[OFR2] TiNb2N3 (P-6m2, no. 187), neutral vacant Nb site (site 3 of 3), 48-atom supercell, referenced to the pure elements (remark: doubtful: it includes the strain energy of another functional's geometry): ΔE_f = 3.36 eV
[DFT-r2SCAN] In3Se2 (R-3m, no. 166), neutral Ar interstitial defect, In-rich environment, 35 atoms per supercell: ΔE_f = 1.83 eV